First-principles data

Task: estimate the r2SCAN-D4//ωB97X-D3(BJ) result for the gas-phase dissociative ionization e⁻ + Cr(C6H6)(CO)2 → Cr(C6H6)(CO) + CO⁺ + 2 e⁻ (remark: not checked against measurements; a ground state's spin is unsure).
Answer: thermodynamic threshold (T = 0 K) 15.71 eV

Q: What does r2SCAN with half a core hole give for an O atom (neighbours Zn at 1.89 Å (which has 4 O), Zn at 1.95 Å (4 O), In at 2.09 Å (5 O), Zn at 2.10 Å (5 O)) in indium zinc oxide (amorphous, 1 In per 3 Zn) (pristine structure from quench run 7, 1 eV line broadening, absolute energy scale set by the measured peak of ZnO) (remark: such values missed their lab check; a learned potential made the glass)?
A: The O K-edge absorption onset at a cross section of 0.25 Mb is 531.28 eV, the E<sub>centroid</sub> (O K-edge XAS, 528–548 eV) is 539.14 eV, the O K-edge NEXAFS peak position (1st of 4) is 534.9 eV, the O K-edge photoabsorption peak location (no. 2 of 4) is 537.2 eV, the energy position of peak 3 of 4 in the O K-edge absorption spectrum is 541.5 eV and the O K-edge XANES peak energy (peak 4 of 4) is 546.5 eV.

Q: What does RPBE give for 2-atom magnesium cluster on the (0001) surface of cobalt (lowest-energy flat-lying configuration)?
A: The minimum Mg–Mg distance within the cluster is 3.21 angstrom, the min. distance to a surface cobalt atom is 2.61 angstrom, the overall charge state of the cluster from Bader charge analysis is 1.95 e, the cluster net spin magnetic moment from Hirshfeld analysis is 0.2 μB and the cluster–substrate binding energy excluding the relaxation of the detached cluster (positive = bound) is 3.10 eV.

Q: What does DD-RSH-CAM give for a lithium dopant on a germanium site in α-quartz GeO<sub>2</sub> (remark: a further charge may be stable)?
A: The maximum stable charge state is 3 e and the lowest stable net charge is -3 e.

Task: estimate the r2SCAN molecular dynamics result for the recoil ejection of SiH from the surface of β-Si<sub>3</sub>N<sub>4</sub>(0001) slab with 6.0 Si–H groups and 6.0 NH groups per nm² (outward normal recoil of the entire SiH group, E = 19.9 eV (3 Si-N bonds to the substrate, Si depth 1.16 Å from the topmost atom), 1.50 nm² lateral cell, 0 K, 1 trajectory, ejected fragment = kicked atoms + ligands carried along − any that split off) (remark: may be off, as the trajectory didn't conserve energy well).
Answer: peak restoring force F<sub>max</sub> on the ejecting fragment 9.52 eV/Å and height gained by the departing fragment at the maximum pull-back force 1.17 angstrom

Q: What does ωB97M-V//ωB97X-D3(BJ) give for gaseous Hf(allyl)(NMe2)3 (name: (allyl)tris(dimethylamido)hafnium) (remark: not checked against measurements)?
A: The first vertical ionization energy is 7.27 eV, the adiabatic ionization potential is 6.69 eV, the adiabatic EA is 0.10 eV and the negative-ion vertical detachment energy is 0.89 eV.

Task: estimate the HSE06 result for C on Si's site near the interface of nitrided SiO2 on the polar faces of 4H-SiC (3.9 Å into the 4H-SiC from interface 2, the C face, (000-1), of 4H-SiC against nitrided SiO2, at a site bonded to 4 C, Fermi level at the VBM of 4H-SiC, against graphite and Si) (remark: one site in one model; not checked against measurements).
Answer: formation energy of the +1 charge state 4.28 eV, formation energy of the 0 charge state 4.01 eV, formation energy of the -1 charge state 7.72 eV and formation energy of the -2 charge state 10.74 eV

Task: estimate the PBEsol on r2SCAN geometries result for a scandium dopant on an aluminum site in Ni<sub>2</sub>Al<sub>3</sub> intermetallic in P-3m1 (most favorable crystallographically distinct site, rich conditions limited only by the pure elements or spontaneous vacancies, no other intermetallics or compounds included) (remark: not checked against measurements).
Answer: solution energy of Sc under Ni-rich conditions, relative to bulk Sc -0.35 eV and solution energy of Sc under Al-rich conditions, relative to bulk Sc 0.69 eV

Q: What does r²SCAN give for one extra Pt atom in 7% F fluorosilicate glass (SiOF) (defect charge 0, energetically preferred site of each cell, arithmetic mean over cells) (remark: the glass is a bond-switching model)?
A: The Bader partial charge of platinum is -0.18 e and the M<sub>tot</sub> is 0.0 μB.

Q: What does transition-state theory on r2SCAN+rVV10 with PBEsol's prefactor give for a stepped Rh(100) surface with a single Ta adatom at a close-packed step (remark: this method missed its lab check on barriers; the program warned about an electronic state; the slab's magnetism may be an artefact; the prefactor is assumed, and may be tenfold off)?
A: The per-path rate constant for interlayer exchange down the step at 25 °C is 8.0 s⁻¹, the per-path rate constant for interlayer exchange down the step at 100 °C is 1600 s⁻¹, the per-path rate constant for interlayer exchange down the step at 250 °C is 650000 s⁻¹ and the per-path rate constant for interlayer exchange down the step at 400 °C is 1.8e+07 s⁻¹.

Q: What does r²SCAN give for O vacancy near the amorphous Al<sub>2</sub>O<sub>3</sub>/amorphous SiO<sub>2</sub> interface (in the amorphous Al<sub>2</sub>O<sub>3</sub>, 0.5 Å away from interface 2) (remark: one site in one model; a metastable level in HSE06; includes a wider rearrangement of the stack; a lower structure may be missing; the same calculation in HSE06 missed its lab check)?
A: The trap energy E<sub>T</sub> − E<sub>V</sub> for the +2/+1 transition, with respect to the a-Al<sub>2</sub>O<sub>3</sub> valence band is 3.11 eV.

Q: What does rev-vdW-DF2 give for an ordered monolayer of the phosphonic acid C8H19O3P (R-PO(OH)2 → RPO3H* + ½ H2, R = octyl) on bare Al(111) (4.15 molecules per nm², 2 per cell) (remark: not checked against measurements; a thicker slab binds a little more weakly)?
A: The monolayer formation energy per molecule from the uncoated substrate and the vapor (negative values favorable) is -3.06 eV and the reaction energy per unit area relative to the uncoated surface and gas-phase molecules (negative = favorable) is -12.7 eV/nm².